Calculated properties

| Formula | Symmetry | Case | Method | Calculated band gap [eV] |
|---|---|---|---|---|
| Pb4CdS5 | I4/m, tetragonal | - | HISS | 1.64 |
| NpPd2Ge2 | I4/mmm, tetragonal | (100) slab, t_film = 8.2 Å | HISS | 0.00 |
| NiAu4 | I4/m, tetragonal | (110) slab, t_film = 8.9 Å | mBEEF | 0.00 |
| Y3Ag2In | P4/mmm, tetragonal | (101) slab, t_film = 13.7 Å | DFT-HSE06 | 0.00 |
| Ag3Cu4 | I4/mmm | (100) surface, 7.1 Å film | DFT-HSE06 | 0.00 |
| CaIr2O6 | P-31m, trigonal | (10-11) slab, t_film = 6.6 Å | DFT-PBEsol | 0.00 |
| Ba2ZnAsSb | P21/m, monoclinic | - | DFT (LDA) | 0.54 |
| Y2RuNi | P4/mmm | (110) surface, 7.1 Å film | DFT-HSE06 | 0.00 |
| CoPt2Ni3 | P-3m1 | - | DFT-HSE06 | 0.00 |
| Pd2Se3 | Pbcn, orthorhombic | (010) slab, t_film = 9.8 Å | HSEsol | 0.00 |
| L21 TaCo2Ga | - | - | DFT-HSE06 | 0.00 |
| BaZnSe2 | Pnma, orthorhombic | - | vdW-DF3-opt1 | 1.95 |